DFT results

We ran r2SCAN on the (10-10) face of hexagonal AlMgCa (space group P-62m) (thickness t = 13.5 Å) and found that its nearest-neighbor distance averaged over all atoms is 3.000 angstrom, its film thickness t from the outermost nuclear positions is 12.28 angstrom and its min. internuclear distance is 2.867 angstrom.

We ran HSE12s on a neutral Ge vacancy in Si2GeSn (space group Imm2) (32-atom cell) and found that its density of states within about 0.4 eV of the Fermi energy is 0.168 states/eV per atom.